| Compound | System | Functional | Remark | Result |
|---|---|---|---|---|
| solid In2(C8H5F3NO)2(OtBu)4 (C8H5F3NO has SMILES [O-]C(=Cc1ccccn1)C(F)(F)F) | molecular solid, P21/c, 4 f.u. per primitive cell, assumed isostructural with the aluminum analogue | r2SCAN-D4//rev-vdW-DF2 | the same calculation in rev-vdW-DF2 missed its lab check on differences between like compounds | magnitude of the static lattice energy (vibrations neglected) 151.4 kJ/mol; sublimation enthalpy at 298 K, estimated as the static lattice energy magnitude minus 2RT 146.5 kJ/mol; D4 vdW part of the vibrationless sublimation energy 105.8 kJ/mol |
| solid LiMg(hmds)3 | molecular solid, P-1, 2 f.u. per primitive cell | r2SCAN+rVV10//rev-vdW-DF2 | the same calculation in rev-vdW-DF2 missed its lab check on differences between like compounds | magnitude of the static lattice energy (vibrations neglected) 146.3 kJ/mol; sublimation enthalpy at 298 K, estimated as the static lattice energy magnitude minus 2RT 141.4 kJ/mol |
| solid C14H29BN2 (SMILES C#CB(N(C(C)C)C(C)C)N(C(C)C)C(C)C) | crystal type: molecular, space group: Pbca, formula units per cell: 8 | r2SCAN-D4//rev-vdW-DF2 | the same calculation in rev-vdW-DF2 missed its lab check on differences between like compounds | magnitude of the static lattice energy (vibrations neglected) 89.7 kJ/mol; sublimation enthalpy at 298 K, estimated as the static lattice energy magnitude minus 2RT 84.8 kJ/mol; D4 vdW part of the vibrationless sublimation energy 61.4 kJ/mol |
| solid Cr(C10H10)(CO)3 (C10H10 has SMILES CC1=Cc2ccccc2C1) | molecular crystal, space group P212121, 4 formula units per primitive cell | rev-vdW-DF2 | this method missed its lab check on differences between like compounds; this functional's sublimation energies depend on the pseudopotentials | magnitude of the static lattice energy (vibrations neglected) 119.1 kJ/mol; solid-to-gas enthalpy change at 298 K 113.5 kJ/mol; E$_{coh}$ (relative to isolated molecules at the in-crystal geometry) 124.1 kJ/mol; energy change upon gas-phase geometry optimization of a molecule extracted from the crystal -5.0 kJ/mol |